Computed values

When a neutral Zr vacancy defect (VZr) in Br6 Cu1 Zr1 in C2, monoclinic (32-atom supercell) is calculated with HSE06+D3(BJ), the theoretical largest energy gap near the Fermi level is 1.362 eV, the net spin magnetization integrated over the cell is 2 μB and the maximum site-projected spin moment is 0.544 μB.
When a slab model of the (0001) surface of Al1 Co2 Ge2 (slab thickness of about 9 Å, indexed in the ordered cell, Ge atoms nearest the surface replaced with Sn) is calculated with SCAN+rVV10, the density of states N(E) averaged over approximately EF ± 0.2 eV is 0.623 states/eV per atom.
We ran HSE06 on the (100) facet of AgGaS2 (silver gallium sulfide) in Pmn2_1, orthorhombic (7.8 Å thick) and found that its E_surf is 0.18 J/m2.
We ran r2SCAN+rVV10 on a neutral Br vacancy defect (VBr) (site 2 of 3) in Br6 Li2 Mn1 Tl1 in P-1, triclinic (30-atom supercell) and found that its theoretical largest energy gap near the Fermi level is 1.973 eV and its theoretical E_gap (HOMO-LUMO) is 0.000 eV.